DFT results

copper diphosphide (CuP₂) in P2₁/c, no. 14 by PBE+D3 => ΔHf -0.14 eV per atom; vs lab value: formation enthalpy = -29 kcal/mol (298 K)
Na2CdGe2S6 in Cc by BLYP (remark: it relaxed far from the starting structure) => ΔHf -0.72 eV per atom